{"formula": "second transition state in the aqueous cleavage of the Hf-N bond of HfF3-NH2 (a cluster model of the oxidised surface of a nitride of Hf) by F⁻", "case": "3 further explicit waters, etchant at 1 mol/L, a path on which the metal first binds the new group; at this point: Hf-N breaks", "xc": "ωB97M-V/SMD//B3LYP-D4", "Hf-N Wiberg bond order (bond to the leaving group)": 0.12, "intrinsic atomic orbital charge on the central Hf [e]": 1.82, "intrinsic atomic orbital charge on the leaving N [e]": -0.84}
{"formula": "second transition state in the aqueous cleavage of the Hf-N bond of Hf(OH)3-NHHf(OH)3 (a cluster model of the oxidised surface of a nitride of Hf) by HF", "case": "3 further explicit waters, etchant at 1 mol/L, a path on which the metal first binds the new group; at this point: Hf-N breaks", "xc": "ωB97M-V/SMD//B3LYP-D4", "Hf-N Wiberg bond order (bond to the leaving group)": 0.06, "intrinsic atomic orbital charge on the central Hf [e]": 1.83, "intrinsic atomic orbital charge on the leaving N [e]": -0.98}